DFT results

With PBEsol on HSE06 geometries, we obtain for Si on Al's site next to a vacancy of N in wurtzite AlN in P63mc (charge -3, spin 1/2, about Cs symmetry, nucleus: N with 3 Al at 1.80 to 1.82 Å, 2.66 Å from the atom with the most spin, mean of 2 alike) an isotropic ¹⁴N hyperfine coupling a of 23.1 MHz, an axial ¹⁴N hyperfine coupling b (A∥ = a + 2b) of 4.50 MHz and a net spin on the atom (in its Voronoi cell) of 0.098 electrons.

Calculations on the point defect N_B in h-boron nitride in P6_3/mmc, #194 (at the measured lattice, charge -1, spin 1/2, about Cs symmetry, nucleus: N with 2 N at 1.42 Å, part of the defect and with the most spin) with PBEsol on HSE06 geometries (remark: a lower, rearranged state exists) yield an isotropic ¹⁴N hyperfine coupling a of 35.6 MHz, an axial ¹⁴N hyperfine coupling b (A∥ = a + 2b) of 30.9 MHz, a quadrupole coupling eQVzz/h of ¹⁴N of 4.67 MHz and a net spin on the atom (in its Voronoi cell) of 0.516 electrons.

Calculations on the point defect Au_Ga in gallium(III) nitride (charge +1, spin 3/2, about C3v symmetry, nucleus: N with 4 Ga at 1.93 to 1.96 Å, 4.93 Å from the atom with the most spin, mean of 6 alike) with PBEsol on HSE06 geometries yield an isotropic ¹⁴N hyperfine coupling a of 0.92 MHz, an axial ¹⁴N hyperfine coupling b (A∥ = a + 2b) of 0.61 MHz, a quadrupole coupling eQVzz/h of ¹⁴N of 0.15 MHz and a net spin on the atom (in its Voronoi cell) of 0.035 electrons.

Calculations on a Ti_Si-C_Si pair in β-trisilicon tetranitride (charge +1, spin 1/2, about C1 symmetry, nucleus: N with 3 Si at 1.74 to 1.75 Å, 2.81 Å from the atom with the most spin) with r²SCAN on HSE06 geometries (remark: in a test radical the isotropic part was over 25% off the all-electron value) yield an isotropic ¹⁴N hyperfine coupling a of 7.11 MHz and an axial ¹⁴N hyperfine coupling b (A∥ = a + 2b) of 3.89 MHz.

Calculations on a N_O-N_O pair in monoclinic zirconium oxide in P2_1/c, #14 (charge +1, spin 1/2, on the O site with 3 Zr at a mean 2.09 Å and the O site with 3 Zr at a mean 2.09 Å, about C1 symmetry, nucleus: N with 1 N at 1.35 Å and 3 Zr at 2.21 to 2.22 Å, part of the defect, 1.35 Å from the atom with the most spin) with HSE06 yield an isotropic ¹⁴N hyperfine coupling a of 3.19 MHz, an axial ¹⁴N hyperfine coupling b (A∥ = a + 2b) of 13.1 MHz, a net spin on the atom (in its Voronoi cell) of 0.250 electrons, a net s spin on the atom (in its PAW sphere) of 0.004 electrons and a net p spin on the atom (in its PAW sphere) of 0.156 electrons.